DFT results

r²SCAN run on ZnGaInO4 (space group P2/m), indium vacancy neighboring tin incorporated on the gallium sublattice (VIn–SnGa), with an ordered cation distribution, In sublattice site surrounded by 6 O at 2.19 Å on average, net spin moment 2 μB when the charge is 0 and 1 μB when it is -1 (remark: one charge is never the lowest (negative U); the same atoms are lower as another defect; from an extrapolated curve; such values missed their lab check) finished: structural relaxation energy of the q = 0 state from the atomic positions of the q = -1 state = 0.35 eV, mean number of phonons emitted (Huang–Rhys factor) on relaxing in charge state 0 from the charge -1 geometry = 7.8
r²SCAN run on wurtzite GaN (space group P6_3mc), gallium vacancy neighboring silicon incorporated on the gallium sublattice (VGa–SiGa), M_tot = 1 μ_B at q = +1, M_tot = 2 μ_B at q = 0 (remark: the spin is unsure; may be a broken-symmetry spin state; such values missed their lab check) finished: structural relaxation energy of the q = +1 state from the atomic positions of the q = 0 state = 0.36 eV, mean number of phonons emitted (Huang–Rhys factor) on relaxing in charge state +1 from the charge 0 geometry = 8.3, effective vibrational quantum ħΩ at charge +1 along the generalized coordinate Q between charge states +1 and 0 = 32 meV, structural relaxation energy of the q = 0 state from the atomic positions of the q = +1 state = 0.33 eV, mean number of phonons emitted (Huang–Rhys factor) on relaxing in charge state 0 from the charge +1 geometry = 7.9, effective vibrational quantum ħΩ at charge 0 along the generalized coordinate Q between charge states +1 and 0 = 30 meV
HISS run on bixbyite In2O3 (space group Ia-3), Ga on In's site next to a vacancy of In, on the In site with 6 O neighbours at a mean 2.19 Å and the In site with 6 O neighbours at a mean 2.19 Å, net spin 1 μB at charge 0 and 0 μB at charge -1 (remark: such values missed their lab check) finished: structural relaxation energy of the q = 0 state from the atomic positions of the q = -1 state = 1.60 eV, mean number of phonons emitted (Huang–Rhys factor) on relaxing in charge state 0 from the charge -1 geometry = 44, effective vibrational quantum ħΩ at charge 0 along the generalized coordinate Q between charge states 0 and -1 = 33 meV, structural relaxation energy of the q = -1 state from the atomic positions of the q = 0 state = 1.61 eV, mean number of phonons emitted (Huang–Rhys factor) on relaxing in charge state -1 from the charge 0 geometry = 46, effective vibrational quantum ħΩ at charge -1 along the generalized coordinate Q between charge states 0 and -1 = 33 meV
r²SCAN run on 2H-AlN, technetium incorporated on the aluminum sublattice (TcAl), total magnetic moment 4 μB for q = 0 and 5 μB for q = -1, metastable configuration at q = 0 (remark: such values missed their lab check) finished: structural relaxation energy of the q = 0 state from the atomic positions of the q = -1 state = 0.83 eV, mean number of phonons emitted (Huang–Rhys factor) on relaxing in charge state 0 from the charge -1 geometry = 19, effective vibrational quantum ħΩ at charge 0 along the generalized coordinate Q between charge states 0 and -1 = 36 meV, structural relaxation energy of the q = -1 state from the atomic positions of the q = 0 state = 0.86 eV, mean number of phonons emitted (Huang–Rhys factor) on relaxing in charge state -1 from the charge 0 geometry = 20, effective vibrational quantum ħΩ at charge -1 along the generalized coordinate Q between charge states 0 and -1 = 36 meV
DD-r2SCAN run on rocksalt MgO, germanium incorporated on the magnesium sublattice (GeMg), M_tot = 0 μ_B at q = +2, M_tot = 1 μ_B at q = +1 (remark: one charge is never the lowest (negative U); such values missed their lab check) finished: structural relaxation energy of the q = +2 state from the atomic positions of the q = +1 state = 2.44 eV, mean number of phonons emitted (Huang–Rhys factor) on relaxing in charge state +2 from the charge +1 geometry = 34, effective vibrational quantum ħΩ at charge +2 along the generalized coordinate Q between charge states +2 and +1 = 68 meV, effective vibrational quantum ħΩ at charge +1 along the generalized coordinate Q between charge states +2 and +1 = 57 meV, FWHM at 0 K of the luminescence from hole capture by a centre of charge +1 = 0.86 eV
HISS run on diamond cubic Si (space group Fd-3m), carbon interstitial defect neighboring germanium at a substitutional site (C_{i}–Ge_{Si}), M_tot = 1 μ_B at q = +1, M_tot = 0 μ_B at q = 0 (remark: such values missed their lab check) finished: structural relaxation energy of the q = +1 state from the atomic positions of the q = 0 state = 0.13 eV, mean number of phonons emitted (Huang–Rhys factor) on relaxing in charge state +1 from the charge 0 geometry = 3.8, effective vibrational quantum ħΩ at charge +1 along the generalized coordinate Q between charge states +1 and 0 = 35 meV, structural relaxation energy of the q = 0 state from the atomic positions of the q = +1 state = 0.14 eV, mean number of phonons emitted (Huang–Rhys factor) on relaxing in charge state 0 from the charge +1 geometry = 3.8, effective vibrational quantum ħΩ at charge 0 along the generalized coordinate Q between charge states +1 and 0 = 38 meV
HISS run on zinc-blende GaAs (space group F-43m), S on As's site next to a vacancy of As, net spin 0 μB at charge +2 and 1 μB at charge +1 (remark: one charge is never the lowest (negative U); the pair isn't bound at some charges; such values missed their lab check) finished: structural relaxation energy of the q = +2 state from the atomic positions of the q = +1 state = 0.58 eV, structural relaxation energy of the q = +1 state from the atomic positions of the q = +2 state = 0.60 eV
HISS run on sphalerite ZnTe, tellurium vacancy (VTe), M_tot = 1 μ_B at q = +1, M_tot = 0 μ_B at q = 0 (remark: one charge is never the lowest (negative U); from an extrapolated curve; such values missed their lab check) finished: structural relaxation energy of the q = +1 state from the atomic positions of the q = 0 state = 0.97 eV
HISS run on ZrHfO4 (space group Pc), rhodium incorporated on the hafnium sublattice (RhHf), total magnetic moment 0 μB for q = -3 and 1 μB for q = -4, metastable configuration at q = -3 (remark: it has rearranged away from the named sites; a lower electronic state was found; one charge is never the lowest (negative U); such values missed their lab check) finished: structural relaxation energy of the q = -3 state from the atomic positions of the q = -4 state = 1.61 eV, mean number of phonons emitted (Huang–Rhys factor) on relaxing in charge state -3 from the charge -4 geometry = 46, effective vibrational quantum ħΩ at charge -3 along the generalized coordinate Q between charge states -3 and -4 = 31 meV, structural relaxation energy of the q = -4 state from the atomic positions of the q = -3 state = 1.59 eV, mean number of phonons emitted (Huang–Rhys factor) on relaxing in charge state -4 from the charge -3 geometry = 59, effective vibrational quantum ħΩ at charge -4 along the generalized coordinate Q between charge states -3 and -4 = 24 meV
HSE run on cubic Y2O3 (space group Ia-3), cobalt incorporated on the yttrium sublattice (CoY), yttrium site having 6 oxygen neighbours, mean distance 2.28 Å, excess of spin-up over spin-down worth 6 μB at charge +2 and 5 μB at charge +1, charge +1 relaxed to a metastable form (remark: the same atoms are lower as another defect; the spin is unsure; a lower electronic state was found; such values missed their lab check) finished: structural relaxation energy of the q = +2 state from the atomic positions of the q = +1 state = 0.97 eV, mean number of phonons emitted (Huang–Rhys factor) on relaxing in charge state +2 from the charge +1 geometry = 25, effective vibrational quantum ħΩ at charge +2 along the generalized coordinate Q between charge states +2 and +1 = 31 meV, structural relaxation energy of the q = +1 state from the atomic positions of the q = +2 state = 1.23 eV, mean number of phonons emitted (Huang–Rhys factor) on relaxing in charge state +1 from the charge +2 geometry = 30, effective vibrational quantum ħΩ at charge +1 along the generalized coordinate Q between charge states +2 and +1 = 35 meV
DD-r2SCAN run on antiferrodistortive TiSrO3, copper incorporated on the titanium sublattice (CuTi), M_tot = 2 μ_B at q = -1, M_tot = 1 μ_B at q = -2 (remark: depends on the cell's size; may include a distortion of the host itself; such values missed their lab check) finished: structural relaxation energy of the q = -1 state from the atomic positions of the q = -2 state = 0.96 eV, mean number of phonons emitted (Huang–Rhys factor) on relaxing in charge state -1 from the charge -2 geometry = 25, effective vibrational quantum ħΩ at charge -1 along the generalized coordinate Q between charge states -1 and -2 = 29 meV, structural relaxation energy of the q = -2 state from the atomic positions of the q = -1 state = 1.02 eV, mean number of phonons emitted (Huang–Rhys factor) on relaxing in charge state -2 from the charge -1 geometry = 26, effective vibrational quantum ħΩ at charge -2 along the generalized coordinate Q between charge states -1 and -2 = 31 meV
HISS run on rutile SnO2, bismuth incorporated on the tin sublattice (BiSn), M_tot = 0 μ_B at q = +1, M_tot = 1 μ_B at q = 0 (remark: such values missed their lab check) finished: structural relaxation energy of the q = +1 state from the atomic positions of the q = 0 state = 1.16 eV, mean number of phonons emitted (Huang–Rhys factor) on relaxing in charge state +1 from the charge 0 geometry = 18, effective vibrational quantum ħΩ at charge +1 along the generalized coordinate Q between charge states +1 and 0 = 62 meV, effective vibrational quantum ħΩ at charge 0 along the generalized coordinate Q between charge states +1 and 0 = 58 meV, FWHM at 0 K of the luminescence from hole capture by a centre of charge 0 = 0.62 eV
HISS run on β-Ga2O3 (space group C2/m), osmium incorporated on the gallium sublattice (OsGa), Ga site, CN = 6 (O), d_avg = 2.00 Å, M = 3 μB (q = +2), 2 μB (q = +1) (remark: such values missed their lab check) finished: structural relaxation energy of the q = +2 state from the atomic positions of the q = +1 state = 0.94 eV, mean number of phonons emitted (Huang–Rhys factor) on relaxing in charge state +2 from the charge +1 geometry = 17, effective vibrational quantum ħΩ at charge +2 along the generalized coordinate Q between charge states +2 and +1 = 48 meV, structural relaxation energy of the q = +1 state from the atomic positions of the q = +2 state = 0.97 eV, mean number of phonons emitted (Huang–Rhys factor) on relaxing in charge state +1 from the charge +2 geometry = 17, effective vibrational quantum ħΩ at charge +1 along the generalized coordinate Q between charge states +2 and +1 = 49 meV
DD-r2SCAN run on wurtzite ZnO (space group P63mc), P on O's site, net spin 0 μB at charge +5 and 1 μB at charge +4, in a metastable form at charge +5 (remark: it has rearranged away from the named sites; the same atoms are lower as another defect; one charge is never the lowest (negative U); an unsure charge correction; such values missed their lab check) finished: structural relaxation energy of the q = +5 state from the atomic positions of the q = +4 state = 1.32 eV, mean number of phonons emitted (Huang–Rhys factor) on relaxing in charge state +5 from the charge +4 geometry = 74, effective vibrational quantum ħΩ at charge +5 along the generalized coordinate Q between charge states +5 and +4 = 16 meV, effective vibrational quantum ħΩ at charge +4 along the generalized coordinate Q between charge states +5 and +4 = 18 meV
DD-r2SCAN run on HfO2 (space group Pca2_1), strontium incorporated on the hafnium sublattice (SrHf), M_tot = 0 μ_B at q = 0, M_tot = 1 μ_B at q = -1 (remark: a lower electronic state was found; one charge is never the lowest (negative U); from an extrapolated curve; such values missed their lab check) finished: structural relaxation energy of the q = -1 state from the atomic positions of the q = 0 state = 4.43 eV, mean number of phonons emitted (Huang–Rhys factor) on relaxing in charge state -1 from the charge 0 geometry = 170
r2SCAN+rVV10 with HSE06 band edges run on orthorhombic Sb2Se3 (space group Pnma), tantalum interstitial defect (Ta_{i}) (remark: a lower state may be missing; an unsure finite-size correction; unreliable, as a larger cell changes the relaxation energy greatly) finished: reorganisation energy λ for hole capture by a centre of charge +4 = 0.38 eV, average phonon energy for hole capture in charge state +4 = 20 meV
HSE run on anatase TiO2, nitrogen incorporated on the oxygen sublattice (NO), total magnetic moment 1 μB for q = +2 and 0 μB for q = +1, metastable configuration at q = +2 (remark: one charge is never the lowest (negative U); such values missed their lab check) finished: structural relaxation energy of the q = +2 state from the atomic positions of the q = +1 state = 1.34 eV, mean number of phonons emitted (Huang–Rhys factor) on relaxing in charge state +2 from the charge +1 geometry = 36, effective vibrational quantum ħΩ at charge +2 along the generalized coordinate Q between charge states +2 and +1 = 33 meV, structural relaxation energy of the q = +1 state from the atomic positions of the q = +2 state = 1.25 eV, mean number of phonons emitted (Huang–Rhys factor) on relaxing in charge state +1 from the charge +2 geometry = 33, effective vibrational quantum ħΩ at charge +1 along the generalized coordinate Q between charge states +2 and +1 = 33 meV
HISS run on rhombohedral AlLaO3 (space group R-3c), nitrogen incorporated on the oxygen sublattice (NO), total magnetic moment 0 μB for q = +3 and 1 μB for q = +2, metastable configuration at q = +3 (remark: a lower electronic state was found; one charge is never the lowest (negative U); from an extrapolated curve; such values missed their lab check) finished: structural relaxation energy of the q = +2 state from the atomic positions of the q = +3 state = 5.94 eV
HSE run on beta-Si3N4, magnesium incorporated on the silicon sublattice neighboring hafnium incorporated on the silicon sublattice (MgSi–HfSi), M_tot = 0 μ_B at q = 0, M_tot = 1 μ_B at q = -1 (remark: from an extrapolated curve; such values missed their lab check) finished: structural relaxation energy of the q = 0 state from the atomic positions of the q = -1 state = 1.59 eV
DD-r2SCAN run on zincblende SiGe, germanium vacancy neighboring boron incorporated on the germanium sublattice (VGe–BGe), ordered alloy, total magnetic moment 1 μB for q = 0 and 0 μB for q = -1 (remark: the same atoms are lower as another defect; the spin is unsure; a lower electronic state was found; from an extrapolated curve; such values missed their lab check) finished: structural relaxation energy of the q = 0 state from the atomic positions of the q = -1 state = 0.34 eV, mean number of phonons emitted (Huang–Rhys factor) on relaxing in charge state 0 from the charge -1 geometry = 22
HSE run on monoclinic ZrO2 (space group P2_1/c), platinum incorporated on the zirconium sublattice (PtZr), total magnetic moment 1 μB for q = -1 and 0 μB for q = -2, metastable configuration at q = -1 (remark: one charge is never the lowest (negative U); such values missed their lab check) finished: structural relaxation energy of the q = -1 state from the atomic positions of the q = -2 state = 1.01 eV, mean number of phonons emitted (Huang–Rhys factor) on relaxing in charge state -1 from the charge -2 geometry = 31, effective vibrational quantum ħΩ at charge -1 along the generalized coordinate Q between charge states -1 and -2 = 27 meV, structural relaxation energy of the q = -2 state from the atomic positions of the q = -1 state = 1.05 eV, mean number of phonons emitted (Huang–Rhys factor) on relaxing in charge state -2 from the charge -1 geometry = 31, effective vibrational quantum ħΩ at charge -2 along the generalized coordinate Q between charge states -1 and -2 = 28 meV
HISS run on sinoite (Si2N2O), germanium incorporated on the silicon sublattice (GeSi), M_tot = 0 μ_B at q = 0, M_tot = 1 μ_B at q = -1 (remark: one charge is never the lowest (negative U); from an extrapolated curve; such values missed their lab check) finished: structural relaxation energy of the q = -1 state from the atomic positions of the q = 0 state = 2.26 eV, mean number of phonons emitted (Huang–Rhys factor) on relaxing in charge state -1 from the charge 0 geometry = 53
HISS run on 4H-SiC, nitrogen interstitial defect neighboring nitrogen incorporated on the carbon sublattice (N_{i}–N_{C}), quasi-cubic (k) C site, total magnetic moment 1 μB for q = +1 and 0 μB for q = 0, metastable configuration for q = 0 (remark: it has rearranged away from the named sites; such values missed their lab check) finished: structural relaxation energy of the q = +1 state from the atomic positions of the q = 0 state = 1.43 eV, mean number of phonons emitted (Huang–Rhys factor) on relaxing in charge state +1 from the charge 0 geometry = 26, effective vibrational quantum ħΩ at charge +1 along the generalized coordinate Q between charge states +1 and 0 = 53 meV, structural relaxation energy of the q = 0 state from the atomic positions of the q = +1 state = 1.10 eV, mean number of phonons emitted (Huang–Rhys factor) on relaxing in charge state 0 from the charge +1 geometry = 18, effective vibrational quantum ħΩ at charge 0 along the generalized coordinate Q between charge states +1 and 0 = 58 meV
HSE run on α-Al2O3 (space group R-3c), oxygen vacancy neighboring carbon incorporated on the aluminum sublattice (VO–CAl), total magnetic moment 1 μB for q = -2 and 0 μB for q = -3, metastable configuration at q = -2 (remark: it has rearranged away from the named sites; the same atoms are lower as another defect; one charge is never the lowest (negative U); such values missed their lab check) finished: structural relaxation energy of the q = -3 state from the atomic positions of the q = -2 state = 5.04 eV
DD-r2SCAN run on C (space group Fd-3m), N on C's site next to interstitial H, net spin 1 μB at charge +1 and 0 μB at charge 0 (remark: such values missed their lab check) finished: structural relaxation energy of the q = +1 state from the atomic positions of the q = 0 state = 0.50 eV, mean number of phonons emitted (Huang–Rhys factor) on relaxing in charge state +1 from the charge 0 geometry = 3.8, effective vibrational quantum ħΩ at charge +1 along the generalized coordinate Q between charge states +1 and 0 = 131 meV, structural relaxation energy of the q = 0 state from the atomic positions of the q = +1 state = 0.74 eV, mean number of phonons emitted (Huang–Rhys factor) on relaxing in charge state 0 from the charge +1 geometry = 5.2, effective vibrational quantum ħΩ at charge 0 along the generalized coordinate Q between charge states +1 and 0 = 142 meV
DD-r2SCAN run on alpha-quartz SiO2 (space group P3_221), fluorine interstitial defect (F_{i}), M_tot = 1 μ_B at q = 0, M_tot = 0 μ_B at q = -1 (remark: such values missed their lab check) finished: structural relaxation energy of the q = 0 state from the atomic positions of the q = -1 state = 1.94 eV, mean number of phonons emitted (Huang–Rhys factor) on relaxing in charge state 0 from the charge -1 geometry = 73, effective vibrational quantum ħΩ at charge 0 along the generalized coordinate Q between charge states 0 and -1 = 23 meV, structural relaxation energy of the q = -1 state from the atomic positions of the q = 0 state = 2.67 eV, mean number of phonons emitted (Huang–Rhys factor) on relaxing in charge state -1 from the charge 0 geometry = 59, effective vibrational quantum ħΩ at charge -1 along the generalized coordinate Q between charge states 0 and -1 = 42 meV